Crystal	Space group	Case	Theory	Remark	Result
YTaO4	P2/c	(010) facet, thickness t = 16.1 Å	LDA	-	mean distance to the nearest neighbour 1.943 Å; distance between the film's outermost nuclei 15.20 Å; shortest distance between two atoms 1.824 Å
Ga2AlP3	P3m1	(11-20) facet, thickness t = 7.7 Å	PBEsol	-	mean distance to the nearest neighbour 2.332 Å; distance between the film's outermost nuclei 6.239 Å; shortest distance between two atoms 2.318 Å
Ga5P2As2Sb	Cm	(010) facet, thickness t = 6.0 Å	PBEsol	-	mean distance to the nearest neighbour 2.395 Å; distance between the film's outermost nuclei 4.840 Å; shortest distance between two atoms 2.317 Å
NiAg2Al3	P4/mmm	(110) facet, thickness t = 4.2 Å	PBE	-	mean distance to the nearest neighbour 2.587 Å; distance between the film's outermost nuclei 2.221 Å; shortest distance between two atoms 2.441 Å
CoNi3	P6_3/mmc	(0001) facet, thickness t = 4.0 Å	PBEsol	-	mean distance to the nearest neighbour 2.378 Å; distance between the film's outermost nuclei 1.957 Å; shortest distance between two atoms 2.378 Å
GaAlAs2	-	thin (11-20)-oriented layer, approx. thickness: 10 Å, orientation: {110} (parent cubic basis), substitution: P for outermost As	PBE	-	mean distance to the nearest neighbour 2.420 Å; height between the outermost atoms 8.264 Å; distance from a replaced site to the nearest atom of the rest of the film 2.373 Å
C49 HfGe2	-	(001) facet, thickness t = 3.8 Å	PBEsol	-	mean distance to the nearest neighbour 2.621 Å; distance between the film's outermost nuclei 2.318 Å; shortest distance between two atoms 2.537 Å
Ni2Cu3	C2/m	(100) facet, thickness t = 7.2 Å	PBEsol	-	mean distance to the nearest neighbour 2.421 Å; distance between the film's outermost nuclei 6.270 Å; shortest distance between two atoms 2.415 Å
CuPt-ordered InGaP2	-	(11-20) facet, thickness t = 7.9 Å	PBEsol	-	mean distance to the nearest neighbour 2.316 Å; distance between the film's outermost nuclei 6.694 Å; shortest distance between two atoms 2.184 Å
Nb	-	(001) facet, thickness t = 4.9 Å	PBEsol	-	mean distance to the nearest neighbour 2.716 Å; distance between the film's outermost nuclei 2.849 Å; shortest distance between two atoms 2.716 Å
InGaBi2	P-4m2	(001) facet, thickness t = 14.2 Å	LDA	-	mean distance to the nearest neighbour 2.954 Å; distance between the film's outermost nuclei 13.23 Å; shortest distance between two atoms 2.919 Å
In2BiTe3	P-3m1	(10-10) facet, thickness t = 3.8 Å	PBEsol	-	mean distance to the nearest neighbour 2.839 Å; distance between the film's outermost nuclei 3.657 Å; shortest distance between two atoms 2.751 Å
L12 Fe3Ni	-	(111) facet, thickness t = 6.0 Å	PBEsol	-	mean distance to the nearest neighbour 2.451 Å; distance between the film's outermost nuclei 4.181 Å; shortest distance between two atoms 2.442 Å
rock-salt SrS	Fm-3m	(001) surface, 9.0 Å film	PBEsol	-	mean distance to the nearest neighbour 2.957 Å; distance between the film's outermost nuclei 5.973 Å; shortest distance between two atoms 2.928 Å
Hf2TiCN2	Imm2	(010) facet, thickness t = 9.0 Å	PBE	-	mean distance to the nearest neighbour 2.152 Å; distance between the film's outermost nuclei 6.836 Å; shortest distance between two atoms 2.034 Å
Heusler Co2FeSi	-	(110) facet, thickness t = 7.8 Å	PBEsol	-	mean distance to the nearest neighbour 2.363 Å; distance between the film's outermost nuclei 6.002 Å; shortest distance between two atoms 2.317 Å
TiRuGe	P4/nmm	(001) surface, 12.1 Å film	PBEsol	-	mean distance to the nearest neighbour 2.580 Å; distance between the film's outermost nuclei 9.434 Å; shortest distance between two atoms 2.559 Å
TiGe	P6_3/mmc	(0001) facet, thickness t = 7.6 Å	PBE	-	mean distance to the nearest neighbour 2.518 Å; distance between the film's outermost nuclei 5.225 Å; shortest distance between two atoms 2.464 Å
VCr2O6	P4_2/mnm	(001) facet, thickness t = 17.1 Å	PBEsol	-	mean distance to the nearest neighbour 1.838 Å; distance between the film's outermost nuclei 15.69 Å; shortest distance between two atoms 1.779 Å
MgSn5O6	Cm	two-dimensional (2D) nanosheet, 2-layer-thick film	PBE+D3(BJ)	-	mean distance to the nearest neighbour 2.131 Å; height between the outermost atoms 7.097 Å; mean spacing of the layers 4.704 Å
HfGeO4	Cmmm	(100) facet, thickness t = 9.8 Å	PBE	-	mean distance to the nearest neighbour 1.922 Å; distance between the film's outermost nuclei 9.192 Å; shortest distance between two atoms 1.815 Å
In3GaAs4	Cm	(010) facet, thickness t = 6.3 Å	PBEsol	-	mean distance to the nearest neighbour 2.542 Å; distance between the film's outermost nuclei 4.843 Å; shortest distance between two atoms 2.430 Å
TaNbN2	Imm2	(100) facet, thickness t = 4.4 Å	PBE	-	mean distance to the nearest neighbour 2.110 Å; distance between the film's outermost nuclei 2.821 Å; shortest distance between two atoms 2.049 Å
corundum-type Ga2O3	-	(0001) facet, thickness t = 6.7 Å	r2SCAN	-	mean distance to the nearest neighbour 1.865 Å; distance between the film's outermost nuclei 4.558 Å; shortest distance between two atoms 1.779 Å
chalcopyrite CuAlTe2	-	(110) facet, thickness t = 6.5 Å	PBE	-	mean distance to the nearest neighbour 2.586 Å; distance between the film's outermost nuclei 4.978 Å; shortest distance between two atoms 2.557 Å
tetragonal WSi2	-	(100) facet, thickness t = 4.8 Å	PBE	-	mean distance to the nearest neighbour 2.560 Å; distance between the film's outermost nuclei 3.164 Å; shortest distance between two atoms 2.548 Å
Fe2S3	R-3c	(0001) facet, thickness t = 11.7 Å	PBE	doubtful	mean distance to the nearest neighbour 2.185 Å; distance between the film's outermost nuclei 10.85 Å; shortest distance between two atoms 2.079 Å
NiIn2	I4/mcm	(101) facet, thickness t = 6.3 Å	PBE	-	mean distance to the nearest neighbour 2.625 Å; distance between the film's outermost nuclei 4.949 Å; shortest distance between two atoms 2.592 Å
HfNb3Ti2C6	C2/m	(100) facet, thickness t = 6.6 Å	PBEsol	-	mean distance to the nearest neighbour 2.158 Å; distance between the film's outermost nuclei 4.554 Å; shortest distance between two atoms 2.103 Å
In4Se3S	Cm	two-dimensional (2D) nanosheet, 2-layer-thick film	PBE+D3(BJ)	-	mean distance to the nearest neighbour 2.610 Å; height between the outermost atoms 13.70 Å; mean spacing of the layers 8.280 Å
SnSiC2	R3m	(11-20) facet, thickness t = 10.0 Å	PBE	-	mean distance to the nearest neighbour 1.930 Å; distance between the film's outermost nuclei 8.874 Å; shortest distance between two atoms 1.817 Å
wurtzite AlN	P63mc	(10-10) surface, 10.8 Å film	r2SCAN	-	mean distance to the nearest neighbour 1.834 Å; distance between the film's outermost nuclei 8.860 Å; shortest distance between two atoms 1.760 Å